Calculated properties

Task: estimate the PET-OMat-S (machine-learned potential) result for BiPb2TaO6 (Fm-3m) (remark: without LO-TO splitting).
Answer: top optical phonon 793 cm⁻¹

Task: estimate the PET-OMat-S (machine-learned potential) result for Ga3As2N5 (I-4m2) (remark: without LO-TO splitting).
Answer: top optical phonon 571 cm⁻¹

Task: estimate the PBE result for KGaSe2 (No. 122) (remark: without LO-TO splitting).
Answer: top optical phonon 237 cm⁻¹

Q: What does MACE-MPA-0 (machine-learned potential) give for Sr2ZrHfO6 (No. 25) (remark: without LO-TO splitting)?
A: The top optical phonon is 780 cm⁻¹.

Q: What does PBE+D3(BJ) give for In2AlSb3 (No. 156) (remark: without LO-TO splitting)?
A: The top optical phonon is 309 cm⁻¹.

Q: What does MACE-MPA-0 (machine-learned potential) give for Fe2Co3Pt3 (Pmmm) (remark: without LO-TO splitting)?
A: The top optical phonon is 221 cm⁻¹.

Task: estimate the PBEsol result for TaNiSi (F-43m) (remark: without LO-TO splitting).
Answer: top optical phonon 310 cm⁻¹

Q: What does PET-MAD-S 1.6 (machine-learned potential) give for CoAgZn2 (No. 123) (remark: without LO-TO splitting)?
A: The top optical phonon is 241 cm⁻¹.

Q: What does PBE give for GeTiO3 (R-3) (remark: without LO-TO splitting)?
A: The top optical phonon is 665 cm⁻¹.

Q: What does PBE give for CdZnSe2 (No. 31) (on the lattice of CdZnS2) (remark: without LO-TO splitting)?
A: The top optical phonon is 262 cm⁻¹.

Task: estimate the PET-OMat-S (machine-learned potential) result for rock-salt titanium(IV) carbide (No. 225) (remark: without LO-TO splitting).
Answer: top optical phonon 466 cm⁻¹

Task: estimate the revPBE+D3 result for Sr2CaO3 (No. 164) (+1.2% biaxial strain in the (0001) plane) (remark: without LO-TO splitting).
Answer: top optical phonon 461 cm⁻¹

Task: estimate the PBE result for Zn2TiGeO6 (No. 146) (remark: without LO-TO splitting).
Answer: top optical phonon 658 cm⁻¹

Task: estimate the PET-OMAD-S (machine-learned potential) result for PdPtSbPb (No. 156) (remark: without LO-TO splitting).
Answer: top optical phonon 188 cm⁻¹

Q: What does PBE+D3(BJ) give for NbSeS (No. 187) (remark: without LO-TO splitting)?
A: The top optical phonon is 380 cm⁻¹.

Task: estimate the PBE result for Sr3SiSe (No. 156) (remark: without LO-TO splitting).
Answer: top optical phonon 250 cm⁻¹